Calculated properties

With the bands' velocities (r2SCAN, with PBEsol's spin-orbit correction), we obtain for La3HfPd12 [Im-3m] (spin-orbit: if heavy) a plasma energy in r2SCAN, with any correction for spin-orbit coupling of 3.52 eV.
With the bands' velocities (r2SCAN, with PBEsol's spin-orbit correction), we obtain for GaHf3N2 [P6_3/mmc] a plasma energy in r2SCAN, with any correction for spin-orbit coupling of 3.01 eV.
Calculations on Ta3GeC [Cmcm] with the bands' velocities (r2SCAN, with PBEsol's spin-orbit correction) yield a plasma energy in r2SCAN, with any correction for spin-orbit coupling of 3.33 eV.
With the bands' velocities (r2SCAN, with PBEsol's spin-orbit correction), we obtain for NaTaB4 [P6/mmm] a plasma energy in r2SCAN, with any correction for spin-orbit coupling of 2.92 eV.
With the bands' velocities (r2SCAN, with PBEsol's spin-orbit correction), we obtain for TaMo4 [I4/mmm] a plasma energy in r2SCAN, with any correction for spin-orbit coupling of 6.27 eV.
With the bands' velocities (r2SCAN, with PBEsol's spin-orbit correction), we obtain for Rh4Zn3Sn [Im-3m] (spin-orbit: if heavy) a plasma energy in r2SCAN, with any correction for spin-orbit coupling of 5.38 eV.
With the bands' velocities (r2SCAN, with PBEsol's spin-orbit correction), we obtain for Ti3Ta2C4 [P-3m1] (spin-orbit: if heavy) a plasma energy in r2SCAN, with any correction for spin-orbit coupling of 3.60 eV.
Calculations on WAl [P4/nmm] with the bands' velocities (r2SCAN, with PBEsol's spin-orbit correction) yield a plasma energy in r2SCAN, with any correction for spin-orbit coupling of 4.38 eV.
Calculations on Sc3PbS [Cmcm] with the bands' velocities (r2SCAN, with PBEsol's spin-orbit correction) yield a plasma energy in r2SCAN, with any correction for spin-orbit coupling of 2.83 eV.
Calculations on BaPd3Sb [Imma] with the bands' velocities (r2SCAN, with PBEsol's spin-orbit correction) yield a plasma energy in r2SCAN, with any correction for spin-orbit coupling of 2.65 eV.
With the bands' velocities (r2SCAN, with PBEsol's spin-orbit correction), we obtain for CuZn3Te4 [P-43m] a plasma energy in r2SCAN, with any correction for spin-orbit coupling of 2.67 eV.
With the bands' velocities (r2SCAN, with PBEsol's spin-orbit correction), we obtain for Ta4NbC4 [I4/m] a plasma energy in r2SCAN, with any correction for spin-orbit coupling of 3.85 eV.
Calculations on ZrTaN [P4/nmm] with the bands' velocities (r2SCAN, with PBEsol's spin-orbit correction) yield a plasma energy in r2SCAN, with any correction for spin-orbit coupling of 5.08 eV.
Calculations on Sc2Mg2Hf [I4/mmm] with the bands' velocities (r2SCAN, with PBEsol's spin-orbit correction) yield a plasma energy in r2SCAN, with any correction for spin-orbit coupling of 3.04 eV.
Calculations on Hf2Ta2C3 [C2/m] with the bands' velocities (r2SCAN, with PBEsol's spin-orbit correction) yield a plasma energy in r2SCAN, with any correction for spin-orbit coupling of 3.81 eV.
With the bands' velocities (r2SCAN, with PBEsol's spin-orbit correction), we obtain for NaPt5Be4 [P4/mmm] a plasma energy in r2SCAN, with any correction for spin-orbit coupling of 5.71 eV.
With the bands' velocities (r2SCAN, with PBEsol's spin-orbit correction), we obtain for BaZr4Te8 [P-3m1] (spin-orbit: if heavy) a plasma energy in r2SCAN, with any correction for spin-orbit coupling of 2.48 eV.
With the bands' velocities (r2SCAN, with PBEsol's spin-orbit correction), we obtain for SrLa2Te3 [P-3m1] a plasma energy in r2SCAN, with any correction for spin-orbit coupling of 2.56 eV.
Calculations on Sr2LuPt7P3 [I-4m2] with the bands' velocities (r2SCAN, with PBEsol's spin-orbit correction) yield a plasma energy in r2SCAN, with any correction for spin-orbit coupling of 2.30 eV.
With the bands' velocities (r2SCAN, with PBEsol's spin-orbit correction), we obtain for TaSe [R-3m] a plasma energy in r2SCAN, with any correction for spin-orbit coupling of 1.60 eV.
With the bands' velocities (r2SCAN, with PBEsol's spin-orbit correction), we obtain for La3SnO [Pm-3m] a plasma energy in r2SCAN, with any correction for spin-orbit coupling of 4.67 eV.
Calculations on BaZnSn3 [I4mm] with the bands' velocities (r2SCAN, with PBEsol's spin-orbit correction) yield a plasma energy in r2SCAN, with any correction for spin-orbit coupling of 5.61 eV.
With the bands' velocities (r2SCAN, with PBEsol's spin-orbit correction), we obtain for ZrTaC2 [R-3m] a plasma energy in r2SCAN, with any correction for spin-orbit coupling of 6.21 eV.
With the bands' velocities (r2SCAN, with PBEsol's spin-orbit correction), we obtain for Y2HfN3 [P-3m1] a plasma energy in r2SCAN, with any correction for spin-orbit coupling of 5.19 eV.